First-principles data

| Crystal | Space group | Theory | Reflectivity for light of wavelength 450 nm [%] | Reflectivity for light of wavelength 550 nm [%] | Reflectivity for light of wavelength 633 nm [%] | Reflectivity for light of wavelength 650 nm [%] |
|---|---|---|---|---|---|---|
| GdPb3 | Pm-3m, no. 221 | r²SCAN | 67 | 69 | 73 | 74 |
| SrAgAu2Ge | Imm2, no. 44 | r²SCAN | 60 | 55 | 54 | 54 |
| ZrNbPd14 | P4/mmm | r²SCAN | 60 | 63 | 62 | 63 |
| CaPdGa3 | Cmcm, no. 63 | r²SCAN | 51 | 61 | 59 | 58 |
| Y2Pt2Au | P4/mbm, no. 127 | r²SCAN | 47 | 45 | 48 | 49 |
| La3ZnAl2 | P-3m1, no. 164 | r²SCAN | 67 | 60 | 57 | 57 |
| MgNi2In | P4/mmm, no. 123 | r²SCAN | 36 | 45 | 50 | 52 |
| CuAg2Au8 | C2/m | r²SCAN | 45 | 64 | 86 | 88 |
| Y2Ni3 | Fdd2, no. 43 | r²SCAN | 53 | 56 | 59 | 59 |
| Sr3Au4Sb2 | C2/m | r2SCAN+rVV10 | 51 | 51 | 48 | 46 |
| Sc3Ni2Zn | P4/mmm, no. 123 | r²SCAN | 37 | 34 | 37 | 39 |
| SrAl3 | P63/mmc, no. 194 | r²SCAN | 63 | 64 | 64 | 65 |
| YRh4Sn | F-43m, no. 216 | r²SCAN | 57 | 69 | 72 | 72 |
| Heusler Fe2CrAl | - | r²SCAN | 58 | 54 | 58 | 58 |
| BaPd3O4 | Pm-3n, no. 223 | r²SCAN | 37 | 33 | 32 | 34 |
| Cr3Si-type V3Ni | - | r²SCAN | 60 | 70 | 71 | 71 |
| Ce3TiSb5 | P63/mcm, no. 193 | r2SCAN+rVV10 | 48 | 49 | 51 | 51 |
| ordered Sr0.5Ca0.5PtZn | P-3m1, no. 164 | r²SCAN | 50 | 53 | 49 | 49 |
| Hf4CuZn | P4/mmm | r²SCAN | 51 | 52 | 50 | 49 |
| Y2CoAl8 | P4/mmm | r²SCAN | 55 | 56 | 55 | 54 |
| CeRuAl | Pnma | r²SCAN | 59 | 58 | 58 | 57 |
| Sc2IrCuGa4 | Amm2, no. 38 | r²SCAN | 47 | 51 | 55 | 54 |
| Pd6CuSb2 | C2/m, no. 12 | r²SCAN | 47 | 50 | 56 | 58 |
| B1 ScP | - | r²SCAN | 39 | 41 | 42 | 42 |
| LaNi3AuGa | P2/m | r²SCAN | 52 | 60 | 62 | 62 |
| Pt5GaAl2 | Pbam, no. 55 | r²SCAN | 54 | 59 | 61 | 61 |
| BaCa4Mg | P4/mmm, no. 123 | r²SCAN | 56 | 63 | 69 | 69 |
| La2Pd2Cu15 | R-3m, no. 166 | r²SCAN | 59 | 56 | 58 | 60 |
| LaPtSiN | P4/nmm | r²SCAN | 29 | 31 | 31 | 30 |
| Ir6Ga5Al | Immm, no. 71 | r²SCAN | 44 | 45 | 48 | 48 |
| LaNi4Al | Cmmm, no. 65 | r²SCAN | 53 | 59 | 62 | 62 |
| Ba2PdPt2 | C2/c, no. 15 | r²SCAN | 42 | 44 | 45 | 45 |